Calculated properties

formula  space group  case  theory  remark  result  experimental value
Au4Cu4Ge(001) surface  I4/mmm  d_slab = 5.7 Å  rev-vdW-DF2  doubtful  average DOS within approximately ±0.2 eV of the Fermi level 0.222 states/eV per atom  -
AuMgSb(110) surface  F-43m  d_slab = 13.7 Å  HSE06  -  average DOS within approximately ±0.2 eV of the Fermi level 0.118 states/eV per atom  -
IrSi (iridium monosilicide)  P2_1/c  (010) facet, d_slab = 6.8 Å  HISS  -  average DOS within approximately ±0.2 eV of the Fermi level 0.195 states/eV per atom  -
Ag3CaIn(100) surface  I4mm  d_slab = 4.1 Å  HSE06  doubtful  average DOS within approximately ±0.2 eV of the Fermi level 0.407 states/eV per atom  -
CrAl4  I4/m  (110) surface, 9.1 Å film  r2SCAN  -  average DOS within approximately ±0.2 eV of the Fermi level 0.459 states/eV per atom; spin polarisation near the Fermi level 4.08 %; maximum site-projected spin moment 3.205 μB  -
Fe6Ga  R-3m  (10-11) surface, 10.2 Å film  HSE06  -  average DOS within approximately ±0.2 eV of the Fermi level 0.294 states/eV per atom; spin polarisation near the Fermi level -26.27 %; maximum site-projected spin moment 3.171 μB  -
AlCa4Sn3(101) surface  I4/mcm  d_slab = 13.3 Å  r2SCAN+SOC  -  average DOS within approximately ±0.2 eV of the Fermi level 0.274 states/eV per atom  -
CaIrLa2(11-20) surface  R-3m  d_slab = 4.1 Å  PBEsol  -  average DOS within approximately ±0.2 eV of the Fermi level 1.203 states/eV per atom  -
Mo8Ta  I4/mmm  -  r2SCAN+SOC  -  average DOS within approximately ±0.2 eV of the Fermi level 0.517 states/eV per atom  -
NiP2W(10-10) surface  P6_3/mmc  d_slab = 14.4 Å  HSE06  -  average DOS within approximately ±0.2 eV of the Fermi level 0.333 states/eV per atom  -
Sc4Ru3Si  P4/mmm  (110) surface, 4.6 Å film  HSE06  -  average DOS within approximately ±0.2 eV of the Fermi level 0.504 states/eV per atom  -
Au3Cu2  I4/mmm  (110) surface, 8.0 Å film  WC  -  average DOS within approximately ±0.2 eV of the Fermi level 0.300 states/eV per atom  -
SeTe2Y3(110) surface  I4/mmm  d_slab = 8.9 Å  r2SCAN+SOC  -  average DOS within approximately ±0.2 eV of the Fermi level 0.524 states/eV per atom  -
Co3Fe4Ni2Pt(010) surface  Amm2  d_slab = 7.2 Å  HISS  -  average DOS within approximately ±0.2 eV of the Fermi level 0.139 states/eV per atom; spin polarisation near the Fermi level 38.87 %; maximum site-projected spin moment 3.402 μB  -
VPdTe4  Cm  sheet, 2 layers  rVV10  -  average DOS within approximately ±0.2 eV of the Fermi level 0.699 states/eV per atom; spin polarisation near the Fermi level 35.53 %; maximum site-projected spin moment 1.046 μB  -
Cu3Ga2Hf2Ni(11-20) surface  P3m1  d_slab = 10.3 Å  r2SCAN+rVV10  -  average DOS within approximately ±0.2 eV of the Fermi level 0.567 states/eV per atom  -
Hf3C2N  P-3m1  (10-10) surface, 8.4 Å film  HSE06  -  average DOS within approximately ±0.2 eV of the Fermi level 0.386 states/eV per atom  -
Al2Y8Zn(010) surface  C2/m  d_slab = 7.6 Å  r2SCAN  -  average DOS within approximately ±0.2 eV of the Fermi level 1.185 states/eV per atom  -
Ta2Si  I4/mcm  (100) surface, 12.3 Å film  HSE06  -  average DOS within approximately ±0.2 eV of the Fermi level 0.554 states/eV per atom  -
CuZn3Ga  Cmcm  (110) surface, 8.1 Å film  LDA  -  average DOS within approximately ±0.2 eV of the Fermi level 0.330 states/eV per atom  -
MgSc2Ni  P4/mmm  (110) surface, 9.0 Å film  r2SCAN  -  average DOS within approximately ±0.2 eV of the Fermi level 0.901 states/eV per atom  -
MnS2 (manganese disulfide)  P-3m1  -  LDA  -  average DOS within approximately ±0.2 eV of the Fermi level 0.734 states/eV per atom; mean carrier speed at the Fermi energy 3.108 10⁵ m/s; spin polarisation near the Fermi level -28.11 %; maximum site-projected spin moment 2.258 μB; magnetocrystalline anisotropy per atom (positive favours an easy axis over an easy plane) -0.074 meV/atom; E_MCA/V (easy axis positive) -0.793 MJ/m³  MnS2 (Pa-3): ordered moment 5 μB (for Mn, 4.2 K)
Cu8In  I4/mmm  -  PBEsol  -  average DOS within approximately ±0.2 eV of the Fermi level 0.319 states/eV per atom  -
Hf2Rh3Ti(110) surface  P4/mmm  d_slab = 8.7 Å  optB88-vdW  -  average DOS within approximately ±0.2 eV of the Fermi level 0.761 states/eV per atom  -